DFT results

Al2Ga2PSb3 [P3m1] | PET-MAD-S 1.6 (machine-learned potential) | elastic modulus C44: 28.09 GPa | VRH Poisson's ratio: 0.259 | Vickers hardness (empirical model): 4.981 GPa | polycrystalline longitudinal elastic wave velocity v_l: 4.709 km s⁻¹ | transverse sound velocity v_t of the polycrystalline aggregate: 2.687 km s⁻¹ | Debye temperature from elastic constants: 297.1 K
CaAs3 [C2/m] | PET-MAD-S 1.6 (machine-learned potential) | heat of formation: -0.66 eV/atom